{"compound": "amorphous phase of In-Ga-Zn-O with 1:4:1 cation stoichiometry", "system": "Zn atom (neighbours O at 1.92, 1.92, 1.97 and 1.99 Å; nearest metal Ga at 3.10 Å; 3.15 Å from the defect) at interstitial H (charge +1; as a hydroxyl; nearest metals Ga at 2.3 Å, In at 2.8 Å, Ga at 3.0 Å, Zn at 3.1 Å and Ga at 3.2 Å)", "method": "LAK ΔSCF on r2SCAN geometries", "remark": "not checked against measurements; a learned potential made the glass; includes a lasting rearrangement of the glass; without the cell's charged background, about 0.2 eV higher per unit of positive charge", "Zn 2p core-level binding energy shift relative to the Zn average in the defect-free film [eV]": -0.30}
{"compound": "amorphous Ga-Zn-O with Ga:Zn = 1:5", "system": "Zn atom (with a share of the trapped electrons; neighbours O at 2.02, 2.02 and 2.07 Å; nearest metal Ga at 2.44 Å; 1.59 Å from the defect) at an O vacancy (charge 0; the missing O was bonded to 1 Ga and 3 Zn; nearest metals Ga at 1.5 Å, Zn at 1.6 Å, Zn at 2.7 Å, Zn at 2.8 Å and Zn at 3.1 Å)", "method": "r2SCAN ΔSCF", "remark": "not checked against measurements; a learned potential made the glass", "Zn 2p core-level binding energy shift relative to the Zn average in the defect-free film [eV]": -0.39}
{"compound": "amorphous In-Zn oxide (In:Zn = 1:2)", "system": "Zn atom (with a share of the trapped electrons; neighbours O at 1.92 and 1.94 Å; nearest metal In at 2.69 Å; 1.75 Å from the defect) at an O vacancy (charge 0; the missing O was bonded to 1 In and 3 Zn; nearest metals Zn at 1.7 Å, In at 2.4 Å, Zn at 2.4 Å, Zn at 2.7 Å and Zn at 3.0 Å)", "method": "HSE06 ΔSCF on r2SCAN geometries", "remark": "not checked against measurements; a learned potential made the glass", "Zn 2p core-level binding energy shift relative to the Zn average in the defect-free film [eV]": 0.46}
{"compound": "amorphous phase of In-Ga-Zn-O with 1:1:4 cation stoichiometry", "system": "Zn atom (with a share of the trapped electrons; neighbours O at 1.94, 1.96 and 2.13 Å; nearest metal Zn at 2.53 Å; 1.61 Å from the defect) at an O vacancy (charge 0; the missing O was bonded to 1 In and 2 Zn; nearest metals Zn at 1.6 Å, Zn at 1.7 Å, In at 1.8 Å, Zn at 2.8 Å and In at 3.0 Å)", "method": "r2SCAN ΔSCF", "remark": "not checked against measurements; a learned potential made the glass", "Zn 2p core-level binding energy shift relative to the Zn average in the defect-free film [eV]": 0.19}
{"compound": "amorphous phase of In-Ga-Zn-O with 2:1:3 cation stoichiometry", "system": "Zn atom (with a share of the trapped electrons; neighbours O at 1.89, 1.94 and 2.10 Å; nearest metal Zn at 2.44 Å; 2.51 Å from the defect) at interstitial H (charge -1; as a hydroxyl; nearest metals Zn at 2.5 Å, Ga at 2.7 Å, Zn at 2.7 Å, In at 2.9 Å and In at 2.9 Å)", "method": "LAK ΔSCF on r2SCAN geometries", "remark": "not checked against measurements; a learned potential made the glass; it may ionize in a larger cell; metals trap two of the electrons, and in HSE06 such forms are almost never as stable as charge +1; includes a lasting rearrangement of the glass; without the cell's charged background, about 0.2 eV higher per unit of positive charge", "Zn 2p core-level binding energy shift relative to the Zn average in the defect-free film [eV]": -0.17}
{"compound": "amorphous Ga-Zn-O with Ga:Zn = 1:2", "system": "Zn atom (neighbours O at 1.96, 2.01 and 2.05 Å; H at 1.70 Å; nearest metal Zn at 2.90 Å; 1.7 Å from the defect) at an O vacancy holding two H (charge 0; as two H on metals; the missing O was bonded to 4 Zn; nearest metals Zn at 1.6 Å, Zn at 1.8 Å, Zn at 2.3 Å, Zn at 2.6 Å and Zn at 3.4 Å)", "method": "LAK ΔSCF on r2SCAN geometries", "remark": "not checked against measurements; a learned potential made the glass", "Zn 2p core-level binding energy shift relative to the Zn average in the defect-free film [eV]": 0.37}
{"compound": "amorphous InGaZnO4 of low density (5.24 g/cm³)", "system": "Zn atom (neighbours O at 1.84, 1.90, 2.04 and 2.16 Å; nearest metal In at 3.00 Å; 3.02 Å from the defect) at interstitial H (charge +1; as a hydroxyl; nearest metals Zn at 2.5 Å, In at 2.7 Å, Zn at 3.0 Å, Zn at 3.1 Å and Ga at 3.4 Å)", "method": "LAK ΔSCF on r2SCAN geometries", "remark": "not checked against measurements; a learned potential made the glass; includes a lasting rearrangement of the glass; without the cell's charged background, about 0.2 eV higher per unit of positive charge", "Zn 2p core-level binding energy shift relative to the Zn average in the defect-free film [eV]": -0.15}
{"compound": "amorphous In-Zn-O with In:Zn = 1:3", "system": "Zn atom (neighbours O at 1.85, 1.90 and 1.94 Å; nearest metal Zn at 2.73 Å; 2.59 Å from the defect) at an O vacancy (charge +2; the missing O was bonded to 1 In and 3 Zn; nearest metals Zn at 2.3 Å, In at 2.3 Å, Zn at 2.6 Å, Zn at 2.7 Å and Zn at 2.7 Å)", "method": "LAK ΔSCF on r2SCAN geometries", "remark": "not checked against measurements; a learned potential made the glass; without the cell's charged background, about 0.2 eV higher per unit of positive charge", "Zn 2p core-level binding energy shift relative to the Zn average in the defect-free film [eV]": 0.46}
{"compound": "amorphous In-Zn-O with In:Zn = 1:5", "system": "nearest metal to an H on metal at an O vacancy holding one H (charge -1; with two electrons trapped on metals)", "method": "HSE06 ΔSCF on r2SCAN geometries", "remark": "not checked against measurements; a learned potential made the glass; without the cell's charged background, about 0.2 eV higher per unit of positive charge; most sites may ionize in a larger cell; some sites include a lasting rearrangement of the glass; most sites are probably less stable than at charge +1", "Zn 2p core-level shift (CLS) averaged over 16 Zn sites and referenced to the mean Zn binding energy in the defect-free film [eV]": 0.18, "lowest Zn 2p binding energy shift among 16 Zn sites with respect to the Zn average in the defect-free film [eV]": -0.33, "Zn 2p chemical shift with respect to the average Zn 2p binding energy in the defect-free film, highest of 16 sites where that atom is zinc [eV]": 0.64}